Computed values

The F-Sc pair (F_i–Sc_Si) in 4H-carborundum (most favourable atomic arrangement for each defect charge) was studied in HSE06 (remark: not checked against measurements), where its relaxation volume in charge state 0 equals 19.6 Å^3, its slope of the defect formation energy versus biaxial strain in the (001) plane (tensile positive) for charge state 0 equals -421 meV/%, its minimum ∂E_form/∂ε over orientations, uniaxial tension along [100] with lateral relaxation, charge state 0 equals -167 meV/% and its maximum ∂E_form/∂ε over orientations, uniaxial tension along [100] with lateral relaxation, charge state 0 equals -166 meV/%.
Zr incorporated on the Ga sublattice (ZrGa) in zinc-blende gallium monophosphide (charge -1, spin 1, about Td symmetry, nucleus: Zr with 4 P at 2.51 to 2.52 Å, part of the defect and with the most spin) was studied in HSE06 (remark: not checked against measurements), where its quadrupole interaction constant eQV_zz/h for zirconium-91 equals 0.00 MHz.
Within HSE06 on r²SCAN geometries, an O atom (bonded to 1 Ga and 3 Zn; 3.35 Å from the defect) at an O vacancy (charge 0; the missing O was bonded to 1 Ga and 3 Zn; nearest metals Zn at 1.6 Å, Zn at 1.7 Å, Ga at 1.8 Å, Zn at 2.3 Å and Zn at 3.5 Å) in amorphous Ga-Zn-O with Ga:Zn = 1:2 (remark: such values missed their lab check; a learned potential made the glass) is found to have a nuclear quadrupole coupling constant C_Q of ¹⁷O of 2.47 MHz.
Within HSE06, Be incorporated on the Cd sublattice (BeCd) in ordered Mg0.75Cd0.25Te in P-43m, #215 (alloy with ordered site occupancies) is found to have an only thermodynamically stable charge state of 0.00 e.
Within PBEsol on r²SCAN geometries, Sn migration by the vacancy mechanism in Mo3Si in Pm-3n (on Mo's site, paired with a vacancy of Mo, rich limits set by the pure elements or spontaneous vacancies, ignoring other compounds) (remark: the same calculation in r2SCAN missed its lab check; an upper bound; diffusion in real samples may be far faster) is found to have an activation energy of diffusion with equilibrium vacancies, Mo-rich of 4.21 eV and an activation energy of diffusion with equilibrium vacancies, Si-rich of 3.72 eV.
near-interfacial V_O (N added) in Al2O3/Si(001) (depth 0.2 Å into a-Al2O3 above interface 1, the upper Si(001) face) was studied in HSE06 (remark: one site in one model), where its net magnetic moment (spin only) in charge state -1 equals 0.00 Bohr magnetons, its closest-neighbor bond length of the N atom, to Si, charge state -1 equals 1.690 Å and its Q(N) from IAO analysis, charge state -1 equals -1.14 e.
Within r²SCAN+rVV10, the etch step *W + *OH + HF(g) → *W-F + H2O(g) (HF turning OH into H2O; once the site has reacted with 1 HF) on uncovered monoclinic WO3 (001) (1.08 nm² surface cell) (remark: not checked against measurements; a better way to the gas may need less; the barrier may be largely the molecule's release from another site) is found to have a highest overall barrier between any state and a later state, with the desorption step counted of 2.24 eV.
Within HSE06 ΔSCF on r²SCAN geometries, Li on Zn's site next to interstitial Li in wurtzite ZnO in P63mc (charge 0, atom: O with 2 Li at 1.95 to 1.96 Å and 3 Zn at 1.97 to 2.00 Å, 1.9 Å from the defect) (remark: such values missed their lab check) is found to have a ΔBE(O 1s) vs. defect-free bulk of -0.15 eV.
Within r²SCAN with a full core hole, an O atom (neighbours Ga at 1.84 Å (which has 4 O), Ga at 1.84 Å (4 O), Zn at 2.06 Å (4 O); 2.35 Å from the defect) at an O vacancy (charge +2; the missing O was bonded to 3 Ga and 1 Zn; nearest metals Zn at 2.3 Å, Ga at 2.4 Å, Ga at 2.5 Å, Ga at 2.6 Å and Ga at 3.2 Å) in amorphous Ga-Zn-O with Ga:Zn = 5:1 (convolved with a 1 eV broadening function, energies calibrated on the observed peak of ZnO) (remark: not checked against measurements; a learned potential made the glass; includes a lasting rearrangement of the glass) is found to have an oxygen K-edge photoabsorption cross section at peak 1 of 3 of 1.04 Mb, a maximum cross-section σ_max of O K-edge absorption peak 2 of 3 of 1.21 Mb and a σ_peak (O K-edge XAS, peak 3 of 3) of 0.40 Mb.
Within r²SCAN, Fe on Ga's site with added H near the interface of Al2O3 on GaN(0001) (interface 1 (Al2O3 on Ga-polar GaN(0001)), 3.4 Å into the GaN) (remark: one site in one model; shallow levels aren't counted; the passivant doesn't stay bonded at the defect; its depth differs with its charge) is found to have a stable charge state at the VBM of GaN of 1 e and a stable charge state at the CBM of GaN of 0.00 e.
the elementary step cyclo[C(CH2CH3)(SiH)CHCHCHCH]* → C5H4Et* + SiH* on the CoSi2(110) surface terminated by both cobalt and silicon was studied in rev-vdW-DF2 (remark: this method missed its lab check), where its activation energy from the adsorbed reactant equals 0.57 eV.
ZnTe (F-43m) with Sb on 1.56% of the Te sites (2.8×10²⁰ cm⁻³) (periodic array of neutral dopants, at the undoped r2SCAN+rVV10 lattice, no spin-orbit coupling) was studied in r²SCAN (remark: the same calculation in HSE06 missed its lab check), where its theoretical host band gap change from the same number of free holes alone (jellium countercharge, no dopant atoms) equals 0.005 eV, its absorption-edge blueshift for the pristine host with as many holes and a uniform compensating background equals 0.203 eV, its m*_opt (undoped host + jellium, same hole concentration) equals 0.510 m0 and its unscreened plasma frequency ħω_p (undoped host, same hole density, compensating jellium) equals 0.867 eV.
Within r²SCAN, an N dangling bond (backed by three Si) with added F near the interface of Si3N4 on Si(111) (in the amorphous Si3N4, 5.1 Å away from interface 1) (remark: one site in one model; shallow levels aren't counted; a lower structure may be missing) is found to have a most stable charge state over the full Si bandgap of 0.00 e.
A Ga atom (neighbours O at 1.85, 1.89 and 1.94 Å; H at 1.56 Å; nearest metal In at 3.02 Å; 1.56 Å from the defect) at an O vacancy holding one H (charge +1; as H on metal; the missing O was bonded to 3 Ga; nearest metals Ga at 1.6 Å, Ga at 2.8 Å, Ga at 2.9 Å, In at 3.1 Å and Ga at 3.5 Å) in amorphous In-Ga-O with In:Ga = 1:2 was studied in r²SCAN (remark: such values missed their lab check; a learned potential made the glass), where its ⁷¹Ga quadrupole coupling constant (C_Q) equals 30.0 MHz and its η_Q equals 0.73.
Within HSE06, N substituting for O near the a-Al2O3/a-InGaZnO4 interface (1.8 Å deep in the a-InGaZnO4 layer measured from interface 2, bonded to 2 In and 2 Zn) (remark: one site in one model; this method missed its lab check) is found to have an effective correlation energy U_eff at charge state 0 of 0.00 eV.
Within rev-vdW-DF2//r²SCAN+rVV10, the reaction C2H4(g) → C2H4* (addition to dangling bonds; one C atom bonds to each site) at the two atoms of the upper terrace's last dimer (bare Si and bare Si) on Si(001)-(2×1) with SB steps having rebonded edges and H passivation away from the reaction site (4.73 nm² surface cell) (remark: r2SCAN+rVV10 missed its lab check on barriers) is found to have an activation energy from the adsorbed state of 0.02 eV, a saddle-point energy relative to the separated reactants of -0.45 eV and an energy barrier of the reverse step of 1.69 eV.
Ir(CH2CHCH2)(CO)3 adsorbed on Ir(211) with a precoverage of 7.7 CO nm⁻² (surface cell area 1.82 nm²) was studied in r²SCAN+rVV10//rev-vdW-DF2 (remark: the same calculation in rev-vdW-DF2 missed its lab check on clean surfaces; an adsorbed state may be short-lived; it may split as it lands), where its E_ad (negative = bound) equals -3.43 eV and its change in adsorption energy relative to the clean surface (positive = weaker binding) equals 1.28 eV.
The reaction Al-O + H2 → Al-H + H-O of one molecule with one Al-O bond in a-Al3O3N (at one 1.76 Å bond picked as typical, with the attacked Al bonded to 2 O and 2 N, and the leaving O to 3 Al at angles of 93° and 137° to the bond, before the molecule comes) was studied in r²SCAN+rVV10 (remark: a learned potential made the glass), where its q_Bader(attacked Al) equals 2.43 e and its partial charge (Bader) on the leaving O equals -1.68 e.
Within rev-vdW-DF2//r²SCAN+rVV10, the reaction O-Zr(NMe2)3* + H2O → O-Zr(NMe2)2(OH)* + HNMe2 (co-reactant's ligand exchange; following O-H* + Zr(NMe2)4 → O-Zr(NMe2)3* + HNMe2; the grafted Zr is bonded to two O of the surface) on hydroxylated monoclinic HfO2(-111) surface with terminal and bridging OH densities of 2.3 and 2.3 nm⁻², respectively (1.31 nm² surface cell) (remark: not checked against measurements) is found to have an E_ads of the unreacted molecule (negative = bound) of -1.18 eV, a reaction energy ΔE, separated reactants → separated products of -0.67 eV, an energy change from separated reactants to products still adsorbed on the surface of -1.05 eV and an energy of desorption of the gaseous product of 0.37 eV.
Within rev-vdW-DF2, an ordered monolayer of the amine C18H39N (R-NH2 → RNH2*, R = octadecyl) on unmodified rhodium (111) (4.6 molecules/nm², 2 per cell) (remark: not checked against measurements) is found to have a monolayer formation energy per molecule from the uncoated substrate and the vapor (negative values favorable) of -2.48 eV, an areal reaction energy ΔE/A (uncoated surface and gas as reference, ΔE < 0 favorable) of -11.4 eV/nm² and a surface work function prior to functionalisation of 5.46 eV.
Within r²SCAN on HSE06 geometries, the H-C pair (H_i–C_N) in hexagonal boron nitride (at the measured lattice, charge -1, spin 1/2, about C3v symmetry, nucleus: N with 3 B at 1.43 to 1.48 Å, 2.3 Å from the atom with the most spin, mean of 3 alike) (remark: this charge is never the stable one) is found to have a ¹⁴N nuclear quadrupole coupling constant of -0.39 MHz and a net unpaired spin inside the atomic Voronoi polyhedron of 0.016 electrons.
An In atom (bonded to 5 O; to 4 O without the defect; 2.68 Å from the defect) at interstitial H (charge -1; as a hydroxyl; nearest metals Zn at 2.3 Å, Zn at 2.6 Å, In at 2.7 Å, In at 2.7 Å and In at 3.0 Å) in amorphous In-Zn-O with In:Zn = 5:1 was studied in LAK on r²SCAN geometries (remark: such values missed their lab check, which had only other elements; a learned potential made the glass; it may ionize in a larger cell; metals trap two of the electrons, and in HSE06 such forms are almost never as stable as charge +1; includes a lasting rearrangement of the glass), where its ¹¹⁵In quadrupolar coupling constant C_Q equals 347 MHz.
A Ga atom (bonded to 6 O; 3.73 Å from the defect) at an O vacancy (charge 0; the missing O was bonded to 1 In, 2 Ga and 1 Zn; nearest metals Ga at 1.5 Å, Zn at 1.8 Å, In at 2.3 Å, Ga at 2.8 Å and Zn at 3.1 Å) in amorphous In-Ga-Zn-O (In:Ga:Zn = 1:4:1) was studied in r²SCAN (remark: not checked against measurements; a learned potential made the glass; with the core hole its sign may differ), where its initial-state Ga 1s binding energy relative to the average for gallium in the defect-free film equals -0.01 eV and its initial-state ΔBE(Ga 1s) vs. the same atom without the defect equals 0.03 eV.
Within r²SCAN, an In atom (bonded to 6 O; 2.72 Å from the defect) at an O vacancy (charge +2; the missing O was bonded to 3 In and 1 Ga; nearest metals In at 2.1 Å, Ga at 2.4 Å, In at 2.5 Å, In at 2.7 Å and Ga at 3.3 Å) in amorphous In-Ga-O with In:Ga = 3:1 (remark: such values missed their lab check, which had only other elements; a learned potential made the glass) is found to have a ¹¹⁵In quadrupolar coupling constant C_Q of -160 MHz and a η_Q of 0.55.
Within r²SCAN on r²SCAN+rVV10 geometries, an N atom (in C8H26N4Sn; bonded to H, 2 C and Sn; donating an H bond to O; N-C 1.47 Å, N-Sn 2.44 Å) of reacted Sn(NMe2)4 (turned into C8H26N4Sn (with H2 from the slab, on Ge)) on Si0.5Ge0.5(100) with every Si–Ge dimer saturated by OH (on Si) and H (on Ge), adjacent dimers in a row oppositely oriented (surface concentration Γ = 0.82 nm⁻²) (remark: one random arrangement of the alloy; other products may be lower) is found to have a Q_Bader of N (ground state) of -1.21 e, a final-state Bader charge of N, including the core-hole charge of -1.23 e and a gain in QTAIM electron population of the adsorbate due to the core hole (exaggerates the charge transfer) of 0.23.
A vacancy on In's site in ZnInGaO4 in R3m (ordered model, charge -3, no free-carrier scattering, 1e20 defects/cm³) was studied in PBEsol (partly with r²SCAN force constants) + T-matrix and Boltzmann transport (remark: the same calculation in r2SCAN missed its lab check on dopants that give free carriers; the defect's scattering is probably a little low; the real, disordered material conducts heat much less well; a lower structure may have been missed; this charge state may not be the stable one), where its κ_ph(300 K) along c equals 12.6 W m⁻¹ K⁻¹.
interstitial O in amorphous Ga-Zn oxide (Ga:Zn = 1:1) (mean over sites, Fermi level at the conduction band minimum, against ½O2) was studied in DD-PBE0 (remark: a learned potential made the glass; not checked against measurements, and a related check on crystals missed), where its E_form, charge state 0 equals 0.99 eV and its E_form, charge state -2 equals -2.93 eV.
the transition state for diffusion of B into the Si-terminated C49-TiSi2(021) surface (axes a < c < b, 1.2 B atoms/nm², between its most stable site up to 2.37 Å deep and that 2.37 to 4.73 Å deep) was studied in rev-vdW-DF2 (remark: the real surface would probably be partly covered by its own adatoms; the saddle leads to a state with a displaced host atom), where its height of B relative to the top atomic plane of the clean surface equals -2.75 Å, its shortest d(B–Si) equals 1.91 Å, its shortest d(B–Ti) equals 2.30 Å and its AIM atomic charge q_B equals -1.73 e.
Within r²SCAN+rVV10, SiMe3(NMe2) adsorbed on bare zinc-blende ZnS(110) (coverage 0.82 per nm², intact) (remark: this method missed its lab check) is found to have an energy of adsorption, negative when adsorption is favorable of -1.11 eV.
Within r²SCAN, a Ga atom (bonded to 4 O; 3.88 Å from the defect) at an O vacancy with one H 2.6 Å away (charge -1; as H on metal; the missing O was bonded to 2 In and 2 Zn; the metals nearest to the vacant site are In at 1.6 Å, In at 1.9 Å, Zn at 2.6 Å, Zn at 2.7 Å and Zn at 2.9 Å) in amorphous In-Ga-Zn-O (In:Ga:Zn = 5:1:6) (remark: not checked against measurements; a learned potential made the glass; it may ionize in a larger cell; metals trap two of the electrons, and in HSE06 such forms are almost never as stable as charge +1; without the cell's charged background, about 0.2 eV higher per unit of positive charge; with the core hole its sign may differ) is found to have an initial-state Ga 1s binding energy relative to the average for gallium in the defect-free film of 0.25 eV and an initial-state ΔBE(Ga 1s) vs. the same atom without the defect of -0.11 eV.
The Zr-Zr pair (ZrAl–ZrAl) in 2H-aluminium nitride (charge -2, atom: Zr with 5 N at 2.10 to 2.64 Å, part of the defect) was studied in r²SCAN, where its QTAIM atomic charge of Zr in the ground state equals 1.41 e.
An O atom (bonded to 2 Ga and 1 Zn; 2.82 Å from the defect) at interstitial H (charge -1; as a hydroxyl; nearest metals Zn at 2.3 Å, Zn at 2.5 Å, Ga at 2.6 Å, Ga at 2.6 Å and Zn at 2.7 Å) in amorphous In-Ga-Zn-O (In:Ga:Zn = 1:3:6) was studied in HSE06 on r²SCAN geometries (remark: such values missed their lab check; a learned potential made the glass; it may ionize in a larger cell; metals trap two of the electrons, and in HSE06 such forms are almost never as stable as charge +1; the sign means little, as η is near 1), where its nuclear quadrupole coupling constant C_Q of ¹⁷O equals 5.34 MHz.